Computed values

Calculations on CaTlTeI in R3m with LDA yield a lowest zone-centre optic mode frequency (negative when imaginary) of 53.32 cm⁻¹.

With MACE-MPA-0 (machine-learned potential), we obtain for Rh2CoSe6 (rhodium cobalt selenide) in C2/m, monoclinic a lowest zone-centre optic mode frequency (negative when imaginary) of 67.40 cm⁻¹.

With PBEsol, we obtain for the Sr-Mg-Ag compound SrMg4Ag2 in P4_2/mnm, tetragonal a lowest zone-centre optic mode frequency (negative when imaginary) of 60.31 cm⁻¹.

With MACE-MPA-0 (machine-learned potential), we obtain for the Ti-Ir-Pt compound TiIrPt in P6_3/mmc, hexagonal a lowest zone-centre optic mode frequency (negative when imaginary) of 75.47 cm⁻¹.

With PET-OMat-S (machine-learned potential), we obtain for In2Ga3PSb4 in R3m, rhombohedral a lowest zone-centre optic mode frequency (negative when imaginary) of 26.15 cm⁻¹.

With r2SCAN, we obtain for Ti4CrGe3 (titanium chromium germanide) in I4/mcm, tetragonal a lowest zone-centre optic mode frequency (negative when imaginary) of 102.2 cm⁻¹.

With SevenNet-l3i5 (machine-learned potential), we obtain for Ta4CoSi (tantalum cobalt silicide) in P4/mcc, tetragonal a lowest zone-centre optic mode frequency (negative when imaginary) of 63.01 cm⁻¹.

Calculations on RbBeI3 (rubidium beryllium iodide) in C2/m, monoclinic with PET-OMAD-S (machine-learned potential) yield a lowest zone-centre optic mode frequency (negative when imaginary) of 17.75 cm⁻¹.

With PBEsol, we obtain for HfVO4 (hafnium vanadium oxide) in P2/c, monoclinic a lowest zone-centre optic mode frequency (negative when imaginary) of 110.6 cm⁻¹.

With PBEsol, we obtain for CaMgP (calcium magnesium phosphide) in I4/mmm, tetragonal a lowest zone-centre optic mode frequency (negative when imaginary) of 140.1 cm⁻¹.

Calculations on the La-Y-Sn compound La4YSn3 in I4/mcm, tetragonal with PBEsol yield a lowest zone-centre optic mode frequency (negative when imaginary) of 45.13 cm⁻¹.

With PBEsol, we obtain for Ti6RuCu5 in Cmm2 a lowest zone-centre optic mode frequency (negative when imaginary) of 60.23 cm⁻¹.

With PBEsol, we obtain for RbO8 (rubidium oxide) in C2/m, monoclinic a lowest zone-centre optic mode frequency (negative when imaginary) of -65.43 cm⁻¹.

Calculations on InGa4Bi in P6/mmm with PBEsol yield a lowest zone-centre optic mode frequency (negative when imaginary) of -49.77 cm⁻¹.

With MACE-MPA-0 (machine-learned potential), we obtain for Mn4AuC2As in P-6m2 a lowest zone-centre optic mode frequency (negative when imaginary) of 31.62 cm⁻¹.

Calculations on the Ti-Mo-Ni compound Ti3MoNi2 in P4/mmm, tetragonal with PBEsol yield a lowest zone-centre optic mode frequency (negative when imaginary) of 86.78 cm⁻¹.

Calculations on InAlBP3 in Pmn21 with PET-OMat-S (machine-learned potential) yield a lowest zone-centre optic mode frequency (negative when imaginary) of 63.16 cm⁻¹.

Calculations on Sc2ZrO (scandium zirconium oxide) in Cmmm, orthorhombic with MACE-MPA-0 (machine-learned potential) yield a lowest zone-centre optic mode frequency (negative when imaginary) of 137.7 cm⁻¹.

With PET-MAD-S 1.6 (machine-learned potential), we obtain for Fr2AgAuCl6 (francium silver gold chloride) in I4/mmm, tetragonal a lowest zone-centre optic mode frequency (negative when imaginary) of 47.04 cm⁻¹.

Calculations on the Co-Pd-Ni compound Co2PdNi5 in R3m, rhombohedral with PBEsol yield a lowest zone-centre optic mode frequency (negative when imaginary) of 56.54 cm⁻¹.

With PET-MAD-S 1.6 (machine-learned potential), we obtain for the Ag-Cu-Al compound Ag3Cu2Al2 in R3m, rhombohedral a lowest zone-centre optic mode frequency (negative when imaginary) of 41.01 cm⁻¹.

Calculations on the Zr-Co-Ag compound Zr4CoAg in P4/mmm, tetragonal with EAM (force field) yield a lowest zone-centre optic mode frequency (negative when imaginary) of 77.43 cm⁻¹.

Calculations on TaIr3 in R-3m with SevenNet-0 (machine-learned potential) yield a lowest zone-centre optic mode frequency (negative when imaginary) of 54.56 cm⁻¹.

Calculations on InBNP in Cm, monoclinic with PET-MAD-S 1.6 (machine-learned potential) yield a lowest zone-centre optic mode frequency (negative when imaginary) of 67.48 cm⁻¹.